{"compound": "La4PdGa", "space_group": "C2/c", "method": "r2SCAN meta-GGA", "magnitude of the Ga quadrupole coupling constant [MHz]": 16.3, "highest Ga NQR frequency [MHz]": 8.71}
{"compound": "orthorhombic MnVAs", "space_group": "Pnma", "method": "r2SCAN meta-GGA", "magnitude of the Mn quadrupole coupling constant [MHz]": 11.7, "highest Mn NQR frequency [MHz]": 3.12, "main component V_zz of the EFG tensor at As [×10²¹ V/m²]": 0.79, "EFG asymmetry parameter η at the As site": 0.29, "magnitude of the As quadrupole coupling constant [MHz]": 5.90, "highest As NQR frequency [MHz]": 2.99}
{"compound": "tetragonal In2Sr2BaO6", "space_group": "I4/mmm", "method": "r2SCAN meta-GGA", "magnitude of the Sr quadrupole coupling constant [MHz]": 67.6, "highest Sr NQR frequency [MHz]": 11.3, "main component V_zz of the EFG tensor at In [×10²¹ V/m²]": 4.08, "EFG asymmetry parameter η at the In site": 0.00, "magnitude of the In quadrupole coupling constant [MHz]": 76.2, "highest In NQR frequency [MHz]": 12.7}
{"compound": "NH4InI3", "space_group": "Pmm2", "method": "r2SCAN+rVV10", "magnitude of the In quadrupole coupling constant [MHz]": 45.8, "highest In NQR frequency [MHz]": 7.62}
{"compound": "hexagonal GaAuZr4N2", "space_group": "P-6m2", "method": "r2SCAN meta-GGA", "magnitude of the N quadrupole coupling constant [MHz]": 0.220, "highest N NQR frequency [MHz]": 0.165}
{"compound": "Cu3CoS4", "space_group": "P-43m", "method": "r2SCAN meta-GGA", "magnitude of the Co quadrupole coupling constant [MHz]": 1.14, "highest Co NQR frequency [MHz]": 0.244, "main component V_zz of the EFG tensor at S [×10²¹ V/m²]": 2.01, "EFG asymmetry parameter η at the S site": 0.79, "magnitude of the S quadrupole coupling constant [MHz]": 3.38, "highest S NQR frequency [MHz]": 1.86}
{"compound": "rhombohedral ordered Rb0.5K0.5Br", "space_group": "R-3m", "method": "r2SCAN+rVV10", "magnitude of the K quadrupole coupling constant [MHz]": 0.433, "highest K NQR frequency [MHz]": 0.217, "main component V_zz of the EFG tensor at Br [×10²¹ V/m²]": -0.028, "EFG asymmetry parameter η at the Br site": 0.00, "magnitude of the Br quadrupole coupling constant [MHz]": 0.206, "highest Br NQR frequency [MHz]": 0.103}
{"compound": "orthorhombic InAuCu2", "space_group": "Pmmn", "method": "r2SCAN meta-GGA", "magnitude of the In quadrupole coupling constant [MHz]": 23.5, "highest In NQR frequency [MHz]": 3.90}
{"compound": "tetragonal AlZn4Cu3La2", "space_group": "P-4m2", "method": "r2SCAN meta-GGA", "magnitude of the Al quadrupole coupling constant [MHz]": 6.12, "highest Al NQR frequency [MHz]": 1.84}
{"compound": "orthorhombic GaMgLa", "space_group": "Pnma", "method": "r2SCAN meta-GGA", "magnitude of the Mg quadrupole coupling constant [MHz]": 3.09, "highest Mg NQR frequency [MHz]": 0.850, "main component V_zz of the EFG tensor at Ga [×10²¹ V/m²]": 4.76, "EFG asymmetry parameter η at the Ga site": 0.48, "magnitude of the Ga quadrupole coupling constant [MHz]": 19.7, "highest Ga NQR frequency [MHz]": 10.2}
{"compound": "monoclinic Os2ReLa2B5", "space_group": "C2", "method": "r2SCAN meta-GGA", "magnitude of the Re quadrupole coupling constant [MHz]": 2546, "highest Re NQR frequency [MHz]": 732}
{"compound": "tetragonal InCoMn2C", "space_group": "P4/mmm", "method": "r2SCAN meta-GGA", "magnitude of the Co quadrupole coupling constant [MHz]": 88.8, "highest Co NQR frequency [MHz]": 19.0, "main component V_zz of the EFG tensor at In [×10²¹ V/m²]": -1.75, "EFG asymmetry parameter η at the In site": 0.00, "magnitude of the In quadrupole coupling constant [MHz]": 32.6, "highest In NQR frequency [MHz]": 5.43}